When 4H-SnS2 [P63mc] is calculated with HSE06+D3(BJ), the calculated smallest direct gap is 2.246 eV. Measurements on SnS2 (CdI2 type (C6), P-3m1) find a smallest direct gap of 2.88 eV (direct transition, optical absorption). When the (110) surface plane of cubic diamond (carbon) (film thickness: 7.5 Å, termination: H) is calculated with GLLB-SC, the calculated smallest direct gap is 5.194 eV. Experiment gives bulk C (diamond, Fd-3m) a smallest direct gap of 7.12 eV (onset of direct absorption, natural diamond, optical absorption). We ran DFT-HSE06 on Ge3SSeTe (010) [Cm] (6.0 Å thick film) and found that its calculated smallest direct gap is 1.483 eV. When zinc-blende cadmium sulfide (110) [F-43m] (14.4 Å thick film) is calculated with HSE06@PBE, the calculated smallest direct gap is 2.335 eV. Measurements on bulk CdS (sphalerite, F-43m) find a band gap of 2.42 eV (298 K). We ran DFT (LDA) on hafnium silicate (110) [I4_1/amd] (6.9 Å thick film) and found that its calculated smallest direct gap is 4.296 eV. We ran PBE0@PBE on Cl6LiRb2Rh (10-10) [P-3m1] (6.0 Å thick film) and found that its calculated smallest direct gap is 4.162 eV. When half-Heusler GePtTi (110) [F-43m] (10.5 Å thick film) is calculated with DFT-HSE06, the calculated smallest direct gap is 0.457 eV. When In2PAs [R3m] is calculated with DFT-HSE06, the calculated smallest direct gap is 0.576 eV.